platinum monosilicide in P4/nmm, tetragonal / OFR2 / density of states within about 0.2 eV of the Fermi level 0.138 states/eV per atom
Zn2HfY in P4/mmm, tetragonal / r²SCAN+SOC / density of states within about 0.2 eV of the Fermi level 0.636 states/eV per atom / mean Fermi velocity 2.772 10⁵ m/s